{"formula": "Bi₂CrSe₄Cl", "sg": "C2/m, #12", "xc": "r²SCAN+rVV10", "Néel temperature [K]": 87, "MFA critical temperature Tc [K]": 166, "Curie–Weiss temperature [K]": 102, "energy span of the magnon dispersion [meV]": 52, "largest spin-wave velocity [km/s]": 6.9, "minimum spin-wave velocity [km/s]": 3.6}
{"formula": "Hg₃NpSe₂Cl₆", "sg": "C2/m, #12", "xc": "HSE06", "computed band gap [eV]": 2.75}
{"formula": "C₁₆H₁₈N₄S₂", "sg": "P2₁/c, #14", "xc": "r²SCAN+rVV10", "first-neighbor distance r(H–N) [Å]": 1.03, "first-neighbor distance r(C–H) [Å]": 1.08, "first-neighbor distance r(C–N) [Å]": 1.32, "first-neighbor distance r(C–S) [Å]": 1.67}
{"formula": "Cs2AmO2Cl4", "sg": "C2/m", "xc": "r²SCAN+rVV10 shifted to the HSE06 gap", "computed onset energy in excess of the band gap Eg [eV]": 0.47, "direct absorption edge (α = 10 μm⁻¹) [eV]": 4.01, "α at 589 nm (direct transitions only) [per μm]": 0.00, "ideal solar conversion efficiency of a 0.5 micron thick PV cell without phonon-assisted absorption [%]": 7.6}